DFT results

DFT-PBEsol predicts that TiMo3Al2C2 (#156) has an electronic density of states near the Fermi level (within about 0.4 eV) of 0.449 states/eV per atom.
GFN1-xTB (tight binding) gives ordered Sn0.875Ge0.125 (#215) a Voigt–Reuss–Hill shear modulus of 16.98 GPa, an aggregate Young's modulus Y (VRH) of 46.59 GPa, a mixing energy relative to Ge and Sn in the Fd-3m structure of -123.3 meV atom⁻¹, a νH of 0.372, a Vickers hardness (empirical model) of 2.564 GPa and a polycrystalline longitudinal elastic wave velocity vl of 3.807 km s⁻¹.